Simulation summary

DD-r2SCAN gives P replacing N (P$_{\mathrm{N}}$) in AlN (N↑ − N↓ equivalent to 1 μB at q = +1 and 0 μB at q = 0) a (1+/0) level relative to the valence band maximum of 1.40 eV and a (1+/0) level's depth below the conduction band minimum of 5.25 eV. DD-r2SCAN gives C on O's site next to Hf on Al's site in alpha-Al2O3 in R-3c (in its lowest form at each charge) (remark: not checked against measurements) a (0/1-) level relative to the valence band maximum of 5.87 eV, a pressure coefficient of ε(0/-1) − E$_V$ of 12 meV/GPa and a ∂(E$_{CBM}$ − ε(0/-1))/∂P of 38 meV/GPa. HSE06 gives Rh replacing In (Rh$_{\mathrm{In}}$) in cubic ordered In$_{0.25}$Al$_{0.75}$As in P$\bar{4}$3m, #215 (atomically ordered alloy) (remark: less sure for a partly filled d or f shell; a charge may not be stable) a (2+/1+) level relative to the valence band maximum of 0.06 eV, a (2+/1+) level's depth below the conduction band minimum of 2.09 eV, a (1-/2-) level relative to the valence band maximum of 2.04 eV and a (1-/2-) level's depth below the conduction band minimum of 0.12 eV. r2SCAN predicts that an extra La atom in amorphous Y2Si2O7 (mean over cells' lowest sites) (remark: not checked against measurements; a learned potential made the glass) has a (3+/1+) level relative to the valence band maximum of 3.29 eV. HSE06 gives Nb on W's site beside C on Se's site in free-standing monolayer 2H-WSe2 (remark: such values missed their lab check) a (1+/0) level relative to the valence band maximum of -0.07 eV, a (1+/0) level's depth below the conduction band minimum of 2.15 eV, a CTL (+1/0) w.r.t. vacuum of -5.55 eV, a (0/1-) level relative to the valence band maximum of 0.71 eV, a (0/1-) level's depth below the conduction band minimum of 1.37 eV and a CTL (0/-1) w.r.t. vacuum of -4.77 eV. DD-RSH-CAM gives interstitial W in zinc-blende ZnS in F-43m (remark: a lower state may be missing; spin-orbit coupling matters here, and is left out; less sure for a partly filled d or f shell; this method missed its lab check) a (3+/2+) level relative to the valence band maximum of 1.51 eV, a (3+/2+) level's depth below the conduction band minimum of 2.58 eV, a (2+/1+) level relative to the valence band maximum of 2.38 eV, a (2+/1+) level's depth below the conduction band minimum of 1.71 eV, a (1+/0) level relative to the valence band maximum of 3.25 eV and a (1+/0) level's depth below the conduction band minimum of 0.85 eV. HSE06 predicts that P on Si's site next to interstitial N in 4H-SiC in P63mc (in its lowest form at each charge) (remark: its two charges lie on unlike sites or axes; not checked against measurements) has a (1+/0) level relative to the valence band maximum of 1.46 eV, a pressure coefficient of ε(+1/0) − E$_V$ of -4 meV/GPa and a ∂(E$_{CBM}$ − ε(+1/0))/∂P of 6 meV/GPa. r2SCAN with HSE06 band edges gives interstitial O in InAl7N8 in Cm (an ordered alloy) (remark: a lower state may be missing; the host's gap may be too narrow) a (1+/0) level relative to the valence band maximum of 1.08 eV and a (0/2-) level's depth below the conduction band minimum of 1.45 eV. HSE06 predicts that Nb replacing Al (Nb$_{\mathrm{Al}}$) in monoclinic ordered Sc$_{0.125}$Al$_{0.875}$N in Cm, #8 (ordered alloy, Wyckoff position 2a, coordinated by 4 N at an average distance of 1.91 Å) (remark: less sure for a partly filled d or f shell; a charge may not be stable; the host's gap may be too narrow) has a (1-/2-) level relative to the valence band maximum of 5.30 eV and a (1-/2-) level's depth below the conduction band minimum of 0.05 eV. r2SCAN with HSE06 band edges predicts that interstitial Ni in ZrSiO4 in I41/amd (remark: a lower state may be missing; less sure for a partly filled d or f shell; the host's gap may be too narrow) has a (2+/1+) level relative to the valence band maximum of 3.34 eV, a (2+/1+) level's depth below the conduction band minimum of 3.11 eV, a (1+/0) level relative to the valence band maximum of 4.51 eV and a (1+/0) level's depth below the conduction band minimum of 1.94 eV. DD-r2SCAN predicts that interstitial O next to interstitial O in InGaZnO4 in P2/m (with its cations ordered, net spin 1 μB at charge -1 and 0 μB at charge -2) (remark: one charge is never the lowest (negative U); the pair isn't bound at some charges) has a (1-/2-) level relative to the valence band maximum of 2.64 eV and a (1-/2-) level's depth below the conduction band minimum of 1.44 eV. r2SCAN predicts that a Ge–Be defect pair (Ge$_{\mathrm{C}}$–Be$_{\mathrm{C}}$) in cubic diamond (C) (most stable configuration of each charge state) (remark: the pair may not be bound) has a (1-/2-) level relative to the valence band maximum of 3.79 eV, a pressure coefficient of ε(-1/-2) − E$_V$ of 7 meV/GPa and a ∂(E$_{CBM}$ − ε(-1/-2))/∂P of -2 meV/GPa. G0W0 from r2SCAN + r2SCAN relaxation energies gives an interstitial Pd atom (Pd$_{\mathrm{i}}$) in rhombohedral FOY in R$\bar{3}$m, #166 (remark: a lower state may be missing; less sure for a partly filled d or f shell; an unsure finite-size correction; the carriers may be the host's own; a charge may not be stable; the host's gap may be too narrow; not converged with the cell's size; not checked against measurements) a (4+/3+) level relative to the valence band maximum of 1.23 eV. DD-PBE0 on r2SCAN geometries gives nickel interstitial in amorphous LaAlO$_3$ (averaged over the lowest-energy site in each cell) (remark: not checked against measurements; a learned potential made the glass) a (3+/2+) level relative to the valence band maximum of 1.05 eV, a (2+/1+) level relative to the valence band maximum of 3.52 eV and a (1+/0) level relative to the valence band maximum of 4.42 eV. PBEsol on r2SCAN geometries gives an extra In atom in amorphous LaAlO3 (mean over cells' lowest sites) (remark: not checked against measurements; a learned potential made the glass) a (3+/1+) level relative to the valence band maximum of 1.82 eV. r2SCAN predicts that Al on Si's site next to Mg on Si's site in β-Si3N4 in P63/m (in its lowest form at each charge) (remark: the pair may not be bound; not checked against measurements) has a (1-/2-) level relative to the valence band maximum of 0.54 eV, a pressure coefficient of ε(-1/-2) − E$_V$ of 21 meV/GPa and a ∂(E$_{CBM}$ − ε(-1/-2))/∂P of -7 meV/GPa. G0W0 from r2SCAN + r2SCAN+rVV10 relaxation energies predicts that Si replacing Mg (Si$_{\mathrm{Mg}}$) in cubic ordered Mg$_{0.75}$Cd$_{0.25}$Te in P$\bar{4}$3m, #215 (atomically ordered alloy) (remark: spin-orbit coupling matters here, and is left out; the host's gap may be too narrow; not converged with the cell's size; not checked against measurements) has a (2+/1+) level relative to the valence band maximum of 1.55 eV and a (1+/0) level relative to the valence band maximum of 1.75 eV. G0W0 from r2SCAN + r2SCAN relaxation energies gives Pd replacing B (Pd$_{\mathrm{B}}$) in cubic AsB in F$\bar{4}$3m, #216 (remark: less sure for a partly filled d or f shell; not converged with the cell's size; not checked against measurements) a (1+/0) level relative to the valence band maximum of 0.58 eV and a (0/1-) level relative to the valence band maximum of 1.36 eV. DD-RSH-CAM predicts that Au replacing Li (Au$_{\mathrm{Li}}$) in LiNbO3-type LiO$_3$Ta (remark: spin-orbit coupling matters here, and is left out; less sure for a partly filled d or f shell) has a (2+/0) level relative to the valence band maximum of 2.84 eV and a (2+/0) level's depth below the conduction band minimum of 3.70 eV. HISS predicts that O replacing As (O$_{\mathrm{As}}$) in AlAs (N↑ − N↓ equivalent to 1 μB at q = 0 and 0 μB at q = -1) (remark: this method missed its lab check) has a (0/1-) level relative to the valence band maximum of 1.75 eV and a (0/1-) level's depth below the conduction band minimum of 0.63 eV. r2SCAN+rVV10 with HSE06 band edges gives an interstitial W atom (W$_{\mathrm{i}}$) in rhombohedral Bi$_3$SbTe$_6$ in R$\bar{3}$m, #166 (atomically ordered alloy) (remark: a lower state may be missing; spin-orbit coupling matters here, and is left out; less sure for a partly filled d or f shell; a charge may not be stable; this method missed its lab check) a (3+/2+) level relative to the valence band maximum of 0.34 eV, a (3+/2+) level's depth below the conduction band minimum of 0.36 eV, a (2+/1+) level relative to the valence band maximum of 0.55 eV, a (2+/1+) level's depth below the conduction band minimum of 0.15 eV, a (1+/0) level relative to the valence band maximum of 0.62 eV and a (1+/0) level's depth below the conduction band minimum of 0.08 eV. HISS predicts that S on As's site next to a vacancy of As in zinc-blende GaAs in F-43m (net spin 0 μB at charge +2 and 1 μB at charge +1) (remark: one charge is never the lowest (negative U); the pair isn't bound at some charges; this method missed its lab check) has a (2+/1+) level relative to the valence band maximum of 0.79 eV and a (2+/1+) level's depth below the conduction band minimum of 0.93 eV. r2SCAN predicts that Ir on Sn's site in rutile SnO2 in P42/mnm (in its lowest form at each charge) (remark: not checked against measurements) has a (1+/0) level relative to the valence band maximum of 1.13 eV, a pressure coefficient of ε(+1/0) − E$_V$ of 8 meV/GPa and a ∂(E$_{CBM}$ − ε(+1/0))/∂P of 46 meV/GPa. DD-r2SCAN gives Al replacing Hf (Al$_{\mathrm{Hf}}$) in polar orthorhombic HfO$_2$ in Pca2$_1$, #29 (N↑ − N↓ equivalent to 1 μB at q = 0 and 0 μB at q = -1) (remark: the same atoms are lower as another defect) a (0/1-) level relative to the valence band maximum of 1.50 eV and a (0/1-) level's depth below the conduction band minimum of 5.38 eV. DD-RSH-CAM gives Mn on Ce's site in ceria (CeO2) in Fm-3m (remark: less sure for a partly filled d or f shell; r2SCAN misplaces the host's 4f levels; this method missed its lab check) a (2+/0) level relative to the valence band maximum of 1.19 eV, a (2+/0) level's depth below the conduction band minimum of 3.95 eV, a (0/1-) level relative to the valence band maximum of 1.21 eV and a (0/1-) level's depth below the conduction band minimum of 3.92 eV. DD-RSH-CAM predicts that interstitial F in InAl3P4 in P-43m (an ordered alloy) (remark: a lower state may be missing; this method missed its lab check) has a (1+/1-) level relative to the valence band maximum of 0.69 eV and a (1+/1-) level's depth below the conduction band minimum of 1.85 eV. HSE06 gives Pt on Ga's site in zinc-blende GaP in F-43m (net spin 1 μB at charge -2 and 0 μB at charge -3) a (2-/3-) level relative to the valence band maximum of 2.07 eV and a (2-/3-) level's depth below the conduction band minimum of 0.18 eV. HISS gives Co replacing Hf (Co$_{\mathrm{Hf}}$) in hafnon (HfO$_4$Si) (N↑ − N↓ equivalent to 6 μB at q = +1 and 5 μB at q = 0) (remark: the same atoms are lower as another defect; the spin is unsure; this method missed its lab check) a (1+/0) level relative to the valence band maximum of 0.93 eV and a (1+/0) level's depth below the conduction band minimum of 7.28 eV. DD-RSH-CAM predicts that Ni replacing Sn (Ni$_{\mathrm{Sn}}$) in tetragonal O$_4$SnZn$_2$ in P4$_1$22, #91 (remark: less sure for a partly filled d or f shell; a charge may not be stable; the host's gap may be too wide; this method missed its lab check) has a (0/1-) level relative to the valence band maximum of 2.03 eV and a (0/1-) level's depth below the conduction band minimum of 2.75 eV. HSE06 predicts that Pt replacing Mg (Pt$_{\mathrm{Mg}}$) in cubic ordered Mg$_{0.25}$Zn$_{0.75}$Se in P$\bar{4}$3m, #215 (atomically ordered alloy) (remark: spin-orbit coupling matters here, and is left out; less sure for a partly filled d or f shell; a charge may not be stable; the host's gap may be too narrow) has a (1-/2-) level relative to the valence band maximum of 2.53 eV and a (1-/2-) level's depth below the conduction band minimum of 0.11 eV. DD-RSH-CAM predicts that Cu replacing Ge (Cu$_{\mathrm{Ge}}$) in cristobalite-like GeSe$_2$ in I$\bar{4}$2d, #122 (remark: less sure for a partly filled d or f shell; this method missed its lab check) has a (2+/0) level relative to the valence band maximum of 0.48 eV, a (2+/0) level's depth below the conduction band minimum of 2.37 eV, a (0/2-) level relative to the valence band maximum of 1.31 eV and a (0/2-) level's depth below the conduction band minimum of 1.54 eV. DD-r2SCAN gives Co replacing Y (Co$_{\mathrm{Y}}$) in cubic O$_3$Y$_2$ in Ia$\bar{3}$, #206 (Y site with 6 O ligands, mean bond length 2.28 Å, net spin moment 3 μB when the charge is -1 and 2 μB when it is -2, metastable geometry at charge -1) a (1-/2-) level relative to the valence band maximum of 5.96 eV and a (1-/2-) level's depth below the conduction band minimum of 0.85 eV.